With RPBE//rev-vdW-DF2, we obtain for the reaction of gaseous MoF$_6$ with 7/2 SiH$_3$Cl(g) to give solid MoSi$_2$, 3/2 SiF$_4$(g), 7/2 H$_2$(g) and 7/2 HCl(g) (remark: this method missed its lab check, putting depositions too far uphill) an electronic reaction energy of -4.82 eV, a reaction free energy with each gas at 1 bar (200 °C) of -6.92 eV, a reaction free energy with each gas at 1 bar (300 °C) of -7.32 eV and a reaction free energy with each gas at 1 bar (400 °C) of -7.74 eV.

With PBEsol on HSE06 geometries, we obtain for the $\mathrm{O_{i}}$-$\mathrm{N_{i}}$ associate in diamond cubic silicon (charge 0, spin 1/2, about Cs symmetry, nucleus: Si with 4 Si at 2.34 to 2.36 Å, 3.78 Å from the atom with the most spin, mean of 2 alike) (remark: this charge is never the stable one) a net spin on the atom (in its Voronoi cell) of 0.030 electrons.